Simulation summary

gaseous WF5(OiPr)⁻, doublet, anion of: pentafluoro(isopropoxo)tungsten by ωB97X-D3(BJ) => zero-point energy correction 2.968 eV